Simulation summary

Compound	Case	Theory	Remark	Quadrupole coupling C_Q of ¹¹⁵In [MHz]	Field-gradient asymmetry η
amorphous InGaZnO4 (cooled at 3 K/ps)	In atom (with a share of the trapped electrons; neighbours O at 2.13, 2.21, 2.24, 2.27 and 2.47 Å; nearest metal In at 2.84 Å; 5.51 Å from the defect) at an O vacancy holding one H (charge -1; as H on metal; the missing O was bonded to 1 In, 1 Ga and 2 Zn; nearest metals Zn at 1.6 Å, Zn at 1.9 Å, Ga at 2.2 Å, In at 2.6 Å and Ga at 3.0 Å)	r2SCAN	such values missed their lab check, which had only other elements; a learned potential made the glass; metals trap two of the electrons, and in HSE06 such forms are almost never as stable as charge +1; the sign means little, as η is near 1	245	0.90